PBEsol gives hexagonal NaScSe2 (sodium scandium selenide) [P63/mmc] a volume of 22.7 Å³ per atom.

PET-OMat-S (machine-learned potential) gives cubic PuTl3 intermetallic [Pm-3m] a volume of 27.8 Å³ per atom.